According to hybrid DFT (HSE06), Sr2Ir3O8 (No. 213) has a calculated band gap of 0.00 eV.

At the hybrid DFT (HSE06) level, Mg7O6F2 (P-3m1) shows a calculated band gap of 6.62 eV.

According to the study of a defect (r²SCAN+rVV10, against HSE06's band edges), interstitial H in Li2TaNbO4 (Pm) has a formation energy of interstitial H⁺ at the valence-band top of 1.95 eV and a defect's formation energy in mid-gap, under the growth that favours it of 2.40 eV.

According to r²SCAN+rVV10, MgCdBe2Te4 (No. 7) has a bulk modulus of 49 GPa.

According to DFT (r2SCAN), a (102) slab of FePt2 (No. 139) has a work function of 4.88 eV.

According to DFT (r2SCAN), LiGdCu8Mg2Si4Te4Se12 (No. 6) has a volume of 23.2 Å³ per atom.

At the r²SCAN+rVV10 level, GdSnI8O23Cl (P1) shows a formation energy of -0.72 eV per atom.

At the r²SCAN+rVV10 level, K2MoO4 (C2/m) shows a net magnetic moment of 0.00 μB per atom.